[rev-vdW-DF2] C adatom on Ni/Si-terminated NiSi(111) pre-dosed with CO at 8.6 nm⁻², surface cell area 1.16 nm² (remark: the surface itself rearranges): smallest bond length between C of the adsorbate and Si of the surface = 1.84 Å, smallest bond length between C of the adsorbate and Ni of the surface = 2.11 Å
[r²SCAN+rVV10] carbon-doped oxide (SiCOH) with one CH3 for every three Si (amorphous Si₃₀C₁₀O₅₅H₃₀ model), reaction Si-O + CH3OH → Si-OCH3 + H-O of one molecule with one Si-O bond, for one 1.62 Å Si–O bond chosen for its low-energy transition state, attacked Si coordinated by 4 O, leaving O by 2 Si, Si–O–Si angle 122° (remark: the glass is a bond-switching model): ZPE correction to the energy of the reactant complex (relative to the isolated molecule and pristine glass) = 0.04 eV, ΔZPE of reaction (vs. free molecule + bare glass) = 0.07 eV
[HSE06 on r²SCAN+rVV10 geometries] boron phosphide layer on WSSe (Se bottom, W middle, S top) in AbA Ca stacking, bottom-up stacking notation, uppercase anions, strained into a commensurate 1×1 cell (remark: not checked against measurements): calculated energy band gap = 1.40 eV
[ωB97M-V/SMD//B3LYP-D4 with no outer waters and a literature proton hydration energy] loss of H⁺ and H₂O from [Ti(C₆H₇O₇)(OH)(H₂O)₃]²⁺ to give [Ti(C₆H₆O₇)(OH)(H₂O)₂]⁺ in aqueous solution, ligand, in any protonation state: citrate (remark: this method missed its lab check; the method's mean absolute error on like measurements is 4.1 log units): −log Ka at 25 °C = -10.8, ΔG°_rxn(25 °C) = -61.4 kJ/mol
[r2SCAN meta-GGA] osmium in #194, under [21̄1̄0] uniaxial tensile stress: true tensile stress at 13.8% strain = 39.8 GPa, true tensile stress at 15% strain = 37.8 GPa
[RPBE//rev-vdW-DF2] decomposition of chemisorbed or physisorbed CH₂C(CH)N to surface-bound CHC(CH)N and H on Co/Si-terminated CoSi₂(110) (remark: not checked against measurements): ΔEr (each adsorbed species calculated separately) = 0.36 eV
[LAK on r²SCAN geometries] amorphous indium gallium zinc oxide with an atomic ratio of In:Ga:Zn = 2:3:1, Ga atom (bonded to 4 O at 1.83 to 1.88 Å) (the lower in coupling of 2 such), defect-free, melt-quenched sample 8 (remark: such values missed their lab check; a learned potential made the glass): C_Q (e²qQ/h) of ⁷¹Ga = -7.5 MHz
[PBE0-D3(BJ)//ωB97X-D3(BJ)] the gas-phase ligand exchange ScCp2Cl + AlH3 → ScHCpCl + AlH2Cp (remark: not checked against measurements): 298 K reaction enthalpy = 129.3 kJ/mol
[r²SCAN+rVV10] amorphous SiO2 with 4.1 OH per nm², band of the Si-O stretch of OH bonded to Si (3 modes per cell) at the reacting site before the step O-H* + SiMe3Cl → O-SiMe3* + HCl, 1.5 nm² cell (remark: such values missed their lab check in r2SCAN+rVV10; one small patch, and a learned potential made the glass): harmonic vibrational frequency (intensity-weighted average) = 955 cm⁻¹, harmonic frequency ω of the deuterated analog (D for H) = 946 cm⁻¹
[HISS] tetragonal strontium titanate, Rh dopant on a Ti site, total spin moment of 3 μB in the +2 charge state and 2 μB in the +1 charge state (remark: depends on the cell's size; may include a distortion of the host itself; such values missed their lab check): energy released on relaxing charge state +2 from the equilibrium geometry of charge state +1 to its own = 0.82 eV, HR factor, q = +2, starting at the q = +1 geometry = 17, effective phonon energy ħΩ in charge state +2, along the +2/+1 configuration coordinate = 37 meV, energy released on relaxing charge state +1 from the equilibrium geometry of charge state +2 to its own = 0.91 eV, HR factor, q = +1, starting at the q = +2 geometry = 17, effective phonon energy ħΩ in charge state +1, along the +2/+1 configuration coordinate = 44 meV
[r2SCAN meta-GGA] tetragonal hafnium oxide, vanadium dopant on a Hf site (remark: this charge state isn't settled): m_loc(V), q = 0, PAW-sphere projection = 0.96 μ_B, m_loc(V), q = -1, PAW-sphere projection = 1.85 μ_B, m_loc(V), q = -2, PAW-sphere projection = 2.63 μ_B
[rev-vdW-DF2] Ru(cyclo[CCHCHCHCH]) adsorbed on Ru/Si-terminated CsCl-type RuSi(110) precovered with 14.4 Si per nm², surface cell area 0.97 nm² (remark: this method missed its lab check on clean surfaces; the surface itself rearranges; the layer rearranges into a higher form than its reference, and a lower one may exist; an adsorbed state may be short-lived): formation energy (reference species: Ru(s), CH₄(g), H₂(g)) = 5.27 eV, adsorption energy penalty vs. the clean surface (positive = weaker binding) = -0.98 eV
[HSE06 hybrid DFT] C on O's site with added H near the interface of amorphous HfO2 on amorphous InGaZn4O7, 3.7 Å into the amorphous InGaZn4O7 from interface 1 (remark: one site in one model; one charge is only metastable; the glass itself may hold the carrier; the passivant doesn't stay bonded at the defect; includes a wider rearrangement of the stack; an unsure charge correction; this method missed its lab check): (+7/+5) charge transition level above the VBM of amorphous InGaZn₄O₇ = -0.38 eV, (+5/+3) charge transition level above the VBM of amorphous InGaZn₄O₇ = 3.32 eV
[r²SCAN ΔSCF on r²SCAN+rVV10 geometries] (OH + H)/GaN(101̄0) (one Ga-OH bond per top Ga, one N-H bond per top N), Cl atom (bonded to Ga of the surface; accepting an H bond from O) of reacted SiMe3Cl (split into C3H10OSi (with OH from the slab, with no bond to the surface) and Cl (on Ga)), at a coverage of 1.01/nm² (remark: its lab check passed, but had no case like this; other products may be lower): Cl 2p3/2 core-level binding energy (CLBE, from the surface's pre-adsorption vacuum level, aligned to one measured peak) = 203.91 eV
[r²SCAN+rVV10] pristine InP(110) surface, reaction AlMe3 → AlMe2* + Me* (dissociative adsorption), 1.47 nm² surface cell: net charge of the reacting In atom from Bader analysis of the transition state = 1.02 e, net charge of the reacting P atom from Bader analysis of the transition state = -1.37 e, net charge of the reacting Al atom from Bader analysis of the transition state = 2.31 e, net charge of the reacting C atom from Bader analysis of the transition state = -0.46 e
[LAK on r²SCAN geometries] amorphous GaZnO_x (Ga/Zn = 2/1), Zn atom (bonded to 4 O; 2.75 Å from the defect) at interstitial H (charge -1; as a hydroxyl; nearest metals Ga at 2.5 Å, Zn at 2.6 Å, Ga at 2.7 Å, Zn at 2.7 Å and Zn at 2.9 Å) (remark: such values missed their lab check; a learned potential made the glass; metals trap two of the electrons; includes a lasting rearrangement of the glass): ⁶⁷Zn quadrupolar coupling constant C_Q = 25.9 MHz